BaLi2Nb2O7 (space group I4/mmm), lattice fixed to that of Li2SrNb2O7 / GGA-PBEsol / theoretical minimum direct energy gap: 1.963 eV
AsBCaO5 (space group P3121) / HSE / theoretical minimum direct energy gap: 5.256 eV
CaIn2SiO6 (space group Cc) / HSE / enthalpy of formation: -2.3 eV per atom
AlGaHgSe2Te2 (space group C2) / PBE0 / theoretical bandgap: 2.4 eV
TaTiVMo5 (space group I4mm) / r²SCAN / average volume per atom: 16 Å³ per atom
Bi2Li2Th (space group P-3m1), P = 3 GPa / HSE12+SOC (remark: doubtful: the gap is so narrow that the bands may be crossed or inverted) / theoretical minimum direct energy gap: 0.680 eV
C14H8N2 (space group P21), P = 3 GPa / PBEsol+D3(BJ) (remark: doubtful: this method may have relaxed the cell to another structure than the given one) / directional harmonic mean hole mass ⟨1/m_h*⟩⁻¹: 1.860 m_e
Pb2Te3 (space group C2/c) / PET-OMAD-S (machine-learned potential) (remark: without LO-TO splitting) / highest Γ-point phonon frequency: 147 1/cm